DFT results

[r2SCAN+U] FeO (#40): D_calc = 5.04 g/cc [lab value: FeO (wüstite, Fm-3m): density 5.9 g/cm³]
[r²SCAN] Fe4GeO8 (#186): D_calc = 5.11 g/cc, energy relative to competing phases = 85 meV/atom, atomisation energy per atom = 5.11 eV atom⁻¹